Computed values

Calculations on a sheet of monoclinic gallium monoselenide (GaSe) (C2/m) (2-layer) with SOGGA yield an ionization potential of 5.41 eV. Experimentally, GaSe (phase not stated) has an ionisation energy of 5.4 eV.

Calculations on the (100) orthorhombic ordered Ga<sub>0.2</sub>Al<sub>0.8</sub>P<sub>0.4</sub>As<sub>0.6</sub> surface (Imm2) (t<sub>film</sub> = 4.0 Å) with HSE06 yield an ionization potential of 6.12 eV.

Calculations on the (11-20) trigonal Pb<sub>3</sub>Se<sub>2</sub>Te surface (P-3m1) (t<sub>film</sub> = 8.8 Å) with vdW-DF2 yield an ionization potential of 5.02 eV.

With PBEsol, we obtain for the (11-20) trigonal YCuSe<sub>2</sub> surface (P3m1) (t<sub>film</sub> = 6.1 Å) an ionization potential of 4.61 eV.

Calculations on the (010) monoclinic SnTaNbO<sub>6</sub> surface (Cm) (t<sub>film</sub> = 7.7 Å) with PBEsol yield an ionization potential of 6.04 eV.

With PBEsol, we obtain for the (010) monoclinic InGa<sub>3</sub>N<sub>3</sub>As surface (Cm) (t<sub>film</sub> = 5.2 Å) an ionization potential of 5.32 eV.

With rMS-RPBEl, we obtain for a sheet of HfTiPt2Se8 (remark: doubtful) an ionization potential of 5.21 eV.

With r2SCAN, we obtain for the (100) tetragonal ordered Ga<sub>0.6</sub>Al<sub>0.4</sub>As surface (I-4m2) (t<sub>film</sub> = 4.0 Å) an ionization potential of 5.65 eV.

Calculations on a (110) film of MgC2 (about 14 Å thick, with Ge for the outermost C) with TASK yield an ionization potential of 5.51 eV.

Calculations on a sheet of tungsten(IV) telluride (WTe<sub>2</sub>) with HSE06 yield an ionization potential of 5.08 eV.

With PBEsol, we obtain for the (100) orthorhombic MgLaNO surface (Pca2<sub>1</sub>) (t<sub>film</sub> = 11.4 Å) an ionization potential of 3.56 eV.

With vdW-DF3-opt1, we obtain for the (001) orthorhombic BiF<sub>2</sub>Cl surface (Cmcm) (t<sub>film</sub> = 14.3 Å) an ionization potential of 8.17 eV.